Simulation summary

Task: estimate the r²SCANh+SOC result for double perovskite Ba2NaO6I.
Answer: mean atomic volume 14.4 A^3/atom

Task: estimate the LDA (VWN) result for 1T-manganese(IV) oxide.
Answer: magnetic moment per atom 1.00 μB/atom

Task: estimate the HSE result for GaZnTiAl (Pmmm).
Answer: formation energy per atom -0.42 eV atom⁻¹

Task: estimate the MACE-MPA-0 (machine-learned potential) result for Y3SbSe2 (Immm) (remark: without LO-TO splitting).
Answer: maximum zone-center phonon frequency (no LO-TO splitting) 190 cm-1